Calculated properties

| compound | space group | theory | result |
|---|---|---|---|
| Pt₂Ni₃ | P2₁/m, no. 11 | r2SCAN meta-GGA | mean Bader basin volume (Ni) 11.0 Å³; mean Bader basin volume (Pt) 15.7 Å³ |
| Au₂RhSr₆N | P2₁/c, no. 14 | r2SCAN meta-GGA | mean Bader basin volume (Sr) 22.6 Å³; mean Bader basin volume (Rh) 45.8 Å³; mean Bader basin volume (Au) 47.9 Å³; mean Bader basin volume (N) 23.3 Å³ |
| VSrO₃ | P1̄, no. 2 | r²SCAN+U | mean Bader basin volume (Sr) 17.7 Å³; mean Bader basin volume (V) 7.6 Å³; mean Bader basin volume (O) 15.6 Å³ |
| MgAs₂Se₄ | R3̄m, no. 166 | r²SCAN+rVV10 | mean Bader basin volume (Mg) 6.0 Å³; mean Bader basin volume (As) 17.5 Å³; mean Bader basin volume (Se) 29.2 Å³ |
| Mg5Ag2Ga2 | C2/m | r2SCAN meta-GGA | mean Bader basin volume (Mg) 7.7 Å³; mean Bader basin volume (Ag) 36.4 Å³; mean Bader basin volume (Ga) 31.3 Å³ |
| Ta2Pt9Ag | P4/mmm | r2SCAN meta-GGA | mean Bader basin volume (Ta) 11.6 Å³; mean Bader basin volume (Pt) 16.7 Å³; mean Bader basin volume (Ag) 14.1 Å³ |
| Cu₄ScY₂Si₄ | Immm, no. 71 | r2SCAN meta-GGA | mean Bader basin volume (Y) 14.2 Å³; mean Bader basin volume (Sc) 11.8 Å³; mean Bader basin volume (Cu) 14.2 Å³; mean Bader basin volume (Si) 20.2 Å³ |
| GaCoV | P6₃/mmc, no. 194 | r2SCAN meta-GGA | mean Bader basin volume (V) 10.3 Å³; mean Bader basin volume (Co) 13.1 Å³; mean Bader basin volume (Ga) 13.3 Å³ |
| Au₃PdSr₆ | P2₁/m, no. 11 | r2SCAN meta-GGA | mean Bader basin volume (Sr) 26.1 Å³; mean Bader basin volume (Pd) 42.9 Å³; mean Bader basin volume (Au) 48.1 Å³ |
| PtYCa₂ | Amm2, no. 38 | r2SCAN meta-GGA | mean Bader basin volume (Ca) 23.9 Å³; mean Bader basin volume (Y) 38.2 Å³; mean Bader basin volume (Pt) 43.0 Å³ |
| Ca₉Sr₂Ba | P4/mmm, no. 123 | r2SCAN meta-GGA | mean Bader basin volume (Ba) 42.8 Å³; mean Bader basin volume (Sr) 32.4 Å³; mean Bader basin volume (Ca) 50.9 Å³ |
| Pu₂NpY₃N₆ | C2/m, no. 12 | r2SCAN meta-GGA | mean Bader basin volume (Y) 13.3 Å³; mean Bader basin volume (Np) 17.8 Å³; mean Bader basin volume (Pu) 17.8 Å³; mean Bader basin volume (N) 14.4 Å³ |